CaMg4HgSi (P4/mmm), (101)-oriented surface by r2SCAN (remark: perhaps lowered by a distortion) → surface formation energy 0.56 J/m²
Pb7Bi4Se13 (C2/m), (001)-oriented surface by r2SCAN+rVV10 → surface formation energy 0.31 J/m²
Ir2Si (Fm-3m), (111)-oriented surface by r2SCAN → surface formation energy 2.29 J/m²
Hf3Ti7O20 (P21/c), (201)-oriented surface by r2SCAN → surface formation energy 1.09 J/m²